tetragonal rutile SnO$_2$, Sn-site Ag, ground-state configuration in each charge state; HSE06 (remark: the supercell may bias an open shell's anisotropy; not checked against measurements); strain derivative of the formation energy in charge state 0 under tensile biaxial strain in the (001) plane: 50 meV/%; dE_f/dε (uniaxial stress ∥ [100], tensile ε > 0, q = 0): 10 meV/%
beta-Si$_3$N$_4$, Ta interstitial, ground-state configuration in each charge state; DD-r2SCAN (remark: the supercell may bias an open shell's anisotropy; not checked against measurements); strain derivative of the formation energy in charge state 0 under tensile biaxial strain in the (001) plane: 50 meV/%; dE_f/dε (uniaxial stress ∥ [100], tensile ε > 0, q = 0): 15 meV/%
Si2N2O (Cmc21), Al on Si's site, in its lowest form at each charge; DD-r2SCAN (remark: the supercell may bias an open shell's anisotropy; not checked against measurements); change in formation energy per unit tensile biaxial strain in the (001) plane for charge state +1 with the Fermi level at the valence band maximum: -57 meV/%; slope of defect formation energy vs. tensile strain, uniaxial stress along [100], charge +1, Fermi level at the valence band edge: -24 meV/%
InGaZnO$_4$ (P2/m, No. 10), Zn on the In site, ordered-cation model, ground-state structure for each q; HSEsol (remark: the supercell may bias an open shell's anisotropy; not checked against measurements); strain derivative of the formation energy in charge state 0 under tensile biaxial strain in the (001) plane: 104 meV/%; dE_f/dε (uniaxial stress ∥ [100], tensile ε > 0, q = 0): 16 meV/%
monoclinic HfO$_2$ (P2$_1$/c, No. 14), Hf-site Si next to O-site N, ground-state configuration in each charge state; r²SCAN (remark: the supercell may bias an open shell's anisotropy; not checked against measurements); change in formation energy per unit tensile biaxial strain in the (001) plane for charge state +2 with the Fermi level at the valence band maximum: 44 meV/%; slope of defect formation energy vs. tensile strain, uniaxial stress along [100], charge +2, Fermi level at the valence band edge: 66 meV/%
alpha-quartz SiO2 (P3221), F on O's site next to a vacancy of O, in its lowest form at each charge; HSE06 (remark: the supercell may bias an open shell's anisotropy; not checked against measurements); strain derivative of the formation energy in charge state 0 under tensile biaxial strain in the (001) plane: 4 meV/%; rate of change of the formation energy with uniaxial-stress tensile strain along [100], q = 0, lowest value over orientations: -18 meV/%; strain sensitivity of the defect formation energy under [100] uniaxial tensile stress, signed maximum over orientations (q = 0): 39 meV/%
HfZrO4 (Pc), Cr on Hf's site, an ordered alloy, in its lowest form at each charge; r²SCAN (remark: the supercell may bias an open shell's anisotropy; not checked against measurements); change in formation energy per unit tensile biaxial strain in the (001) plane for charge state -1 with the Fermi level at the valence band maximum: 31 meV/%; slope of defect formation energy vs. tensile strain, uniaxial stress along [100], charge -1, Fermi level at the valence band edge: 13 meV/%
β-Ga2O3 (C2/m), Sn on Ga's site next to a vacancy of Ga, in its lowest form at each charge; DD-r2SCAN (remark: the supercell may bias an open shell's anisotropy; not checked against measurements); strain derivative of the formation energy in charge state 0 under tensile biaxial strain in the (001) plane: 27 meV/%; dE_f/dε (uniaxial stress ∥ [100], tensile ε > 0, q = 0): -40 meV/%
c-In$_2$O$_3$, H interstitial next to a F interstitial, ground-state configuration in each charge state; HSE06 (remark: the supercell may bias an open shell's anisotropy; not checked against measurements); lowest (most negative or least positive) strain derivative of the formation energy among defect orientations, (001) biaxial tension, charge state +1, Fermi level at the valence band maximum: -197 meV/%; biaxial strain coefficient of the defect formation energy ((001) plane, tensile positive), highest value over all orientations, charge state +1, Fermi energy at the valence-band edge: -62 meV/%; rate of change of the formation energy with uniaxial-stress tensile strain along [110], q = +1, Fermi energy at the valence band edge, lowest value over orientations: -76 meV/%; max. dE_f/dε over orientations (uniaxial stress ∥ [110], tensile ε > 0, q = +1, E$_F$ = E$_{VBM}$): 7 meV/%
alpha-Al$_2$O$_3$ (R$\bar{3}$c, No. 167), Al-site Ag, ground-state configuration in each charge state; r²SCAN (remark: the supercell may bias an open shell's anisotropy; not checked against measurements); change in formation energy per unit tensile biaxial strain in the (001) plane for charge state -1 with the Fermi level at the valence band maximum: -413 meV/%; rate of change of the formation energy with uniaxial-stress tensile strain along [100], q = -1, Fermi energy at the valence band edge, lowest value over orientations: -173 meV/%; max. dE_f/dε over orientations (uniaxial stress ∥ [100], tensile ε > 0, q = -1, E$_F$ = E$_{VBM}$): -119 meV/%
monoclinic ZrO$_2$, Zr-site Ir, ground-state configuration in each charge state; r²SCAN (remark: the spin is unsure; the supercell may bias an open shell's anisotropy; not checked against measurements); change in formation energy per unit tensile biaxial strain in the (001) plane for charge state +1 with the Fermi level at the valence band maximum: 143 meV/%; slope of defect formation energy vs. tensile strain, uniaxial stress along [100], charge +1, Fermi level at the valence band edge: 38 meV/%
MgO (Fm-3m), Zn on Mg's site, in its lowest form at each charge; r²SCAN (remark: the supercell may bias an open shell's anisotropy; not checked against measurements); lowest (most negative or least positive) strain derivative of the formation energy among defect orientations, (001) biaxial tension, charge state +1, Fermi level at the valence band maximum: -21 meV/%; biaxial strain coefficient of the defect formation energy ((001) plane, tensile positive), highest value over all orientations, charge state +1, Fermi energy at the valence-band edge: -4 meV/%; rate of change of the formation energy with uniaxial-stress tensile strain along [110], q = +1, Fermi energy at the valence band edge, lowest value over orientations: -10 meV/%; max. dE_f/dε over orientations (uniaxial stress ∥ [110], tensile ε > 0, q = +1, E$_F$ = E$_{VBM}$): -2 meV/%
CaF$_2$ (Fm$\bar{3}$m, No. 225), Ca-site vacancy, ground-state configuration in each charge state; r²SCAN (remark: the supercell may bias an open shell's anisotropy; not checked against measurements); lowest (most negative or least positive) strain derivative of the formation energy among defect orientations, (001) biaxial tension, charge state -1, Fermi level at the valence band maximum: -130 meV/%; biaxial strain coefficient of the defect formation energy ((001) plane, tensile positive), highest value over all orientations, charge state -1, Fermi energy at the valence-band edge: -49 meV/%; rate of change of the formation energy with uniaxial-stress tensile strain along [110], q = -1, Fermi energy at the valence band edge, lowest value over orientations: -37 meV/%; max. dE_f/dε over orientations (uniaxial stress ∥ [110], tensile ε > 0, q = -1, E$_F$ = E$_{VBM}$): -12 meV/%
rutile GeO2 (P42/mnm), Zn on Ge's site, in its lowest form at each charge; DD-r2SCAN (remark: the supercell may bias an open shell's anisotropy; not checked against measurements); strain derivative of the formation energy in charge state 0 under tensile biaxial strain in the (001) plane: -184 meV/%; dE_f/dε (uniaxial stress ∥ [100], tensile ε > 0, q = 0): -48 meV/%
anatase TiO2 (I41/amd), vacancy of Ti, in its lowest form at each charge; HSE06 (remark: not checked against measurements); change in formation energy per unit tensile biaxial strain in the (001) plane for charge state -4 with the Fermi level at the valence band maximum: -394 meV/%; slope of defect formation energy vs. tensile strain, uniaxial stress along [100], charge -4, Fermi level at the valence band edge: -157 meV/%
zircon-type HfSiO$_4$, oxygen–hafnium divacancy, ground-state configuration in each charge state; HSE06 (remark: the supercell may bias an open shell's anisotropy; not checked against measurements); change in formation energy per unit tensile biaxial strain in the (001) plane for charge state -3 with the Fermi level at the valence band maximum: -101 meV/%; rate of change of the formation energy with uniaxial-stress tensile strain along [100], q = -3, Fermi energy at the valence band edge, lowest value over orientations: -61 meV/%; max. dE_f/dε over orientations (uniaxial stress ∥ [100], tensile ε > 0, q = -3, E$_F$ = E$_{VBM}$): -36 meV/%
hexagonal La$_2$O$_3$, La-site Ti, ground-state configuration in each charge state; DD-r2SCAN (remark: the supercell may bias an open shell's anisotropy; not checked against measurements); change in formation energy per unit tensile biaxial strain in the (001) plane for charge state +2 with the Fermi level at the valence band maximum: 163 meV/%; rate of change of the formation energy with uniaxial-stress tensile strain along [100], q = +2, Fermi energy at the valence band edge, lowest value over orientations: 4 meV/%; max. dE_f/dε over orientations (uniaxial stress ∥ [100], tensile ε > 0, q = +2, E$_F$ = E$_{VBM}$): 45 meV/%